{"formula": "Si(001)-2×1 surface without adsorbates", "case": "band of the Si-C stretch of CH3 bonded to Si (mixed with the wag of SiH2 bonded to C and Si; one mode per cell) at the reacting site after the step SiH3CH3(g) → SiH2CH3* + H* (at the two atoms of one dimer (bare Si and bare Si)), cell covering 2.4 square nanometres", "xc": "PBEsol", "remark": "the product may have lower forms", "harmonic frequency [1/cm]": 697}
{"formula": "a-SiO2 terminated by OH at an areal density of 4.1 nm⁻²", "case": "band of the twist of SiH2 bonded to two O (mixed with the symmetric Si-O stretch of O bonded to two Si; motion of the slab's own bonds; one mode per cell) at the reacting site after the step O-H* + O-SiH3* → (O)2SiH2* + H2 (earlier: SiH3(NiPr2) binds at O-H and loses NiPr2 as HNiPr2), cell covering 1.5 square nanometres", "xc": "r²SCAN+rVV10", "remark": "such values missed their lab check in r2SCAN+rVV10; one small patch, and a learned potential made the glass; the product may have lower forms; less sure, as it couples to atoms that were held", "harmonic frequency [1/cm]": 738, "ν̃_harm with H replaced by ²H [1/cm]": 538}
{"formula": "(0001) face of beta-Si3N4 carrying 6.0 NH2 sites and 6.0 NH sites per nm²", "case": "loss peak (mostly the scissor of NH2 bonded to Si) in the infrared difference spectrum (after less before, reacting groups only, field normal to the surface, 20 cm-1 line width) of the step N-HfCl3* + NH3 → N-HfCl2(NH2)* + HCl (earlier: HfCl4 binds at N-H and loses Cl as HCl), cell covering 1.5 square nanometres", "xc": "r²SCAN+rVV10", "remark": "such values missed their lab check in r2SCAN+rVV10; the product may have lower forms", "harmonic frequency [1/cm]": 1554}
{"formula": "monoclinic hafnium oxide", "sg": "P2_1/c, No. 14", "case": "Si-H pair (Si_Hf–H_i), charge -1, C1 symmetry, local vibrational mode: the 6th highest of 6, mainly a stretch of O-Si", "xc": "r2SCAN", "remark": "its lab check passed, but had no case like this; may lie within the host's longitudinal optical band", "harmonic vibrational frequency [1/cm]": 852, "harmonic LVM frequency ω with ³⁰Si instead of ²⁸Si as the defect Si atom [1/cm]": 844}
{"formula": "otherwise H-saturated 4H-SiC(11-20) surface", "case": "band of the rock of SiH3 bonded to C (mixed with the motion of the slab's own bonds; the lower in wavenumber of 2 such; one mode per cell) at the reacting site after the step SiH4(g) → SiH3* + H* (at two bonded surface atoms (bare Si and bare C)), cell covering 1.1 square nanometres", "xc": "r²SCAN+rVV10", "remark": "the product may have lower forms; less sure, as it couples to atoms that were held", "harmonic frequency [1/cm]": 604}
{"formula": "hydroxylated α-Al2O3(0001), with 15.3 bridging OH per nm²", "case": "band of the bend of OH bonded to two Al (mixed with the bend of OH bonded to two Al and Hf; the 2nd highest in wavenumber of 4 such; 2 modes per cell) at the reacting site after the step O-H* + O-HfCl3* → (O)2HfCl2* + HCl (earlier: HfCl4 binds at O-H and loses Cl as HCl), 1.4 nm² cell", "xc": "r²SCAN+rVV10", "remark": "such values missed their lab check in r2SCAN+rVV10; the product may have lower forms", "intensity-weighted mean harmonic frequency [1/cm]": 934, "ν̃_harm with H replaced by ²H [1/cm]": 721}